{"formula": "B on Si's site near the interface of SiO2 on Si(001) (model 3)", "case": "distance from interface 1 into the Si: 3.5 Å", "xc": "HSE06", "remark": "one site in one model; shallow levels aren't counted", "stable charge across the gap of Si [e]": -1}
{"formula": "regular Si atom (as a self-trapping site) near the interface of HfO2/nitrided SiO2 on Si(001)", "case": "1.2 Å into the amorphous SiO2 from interface 2, the first interface of SiO2 with HfO2, at a site bonded to 4 O", "xc": "HSE06", "remark": "one site in one model; shallow levels aren't counted", "stable charge across the gap of Si [e]": 0.00}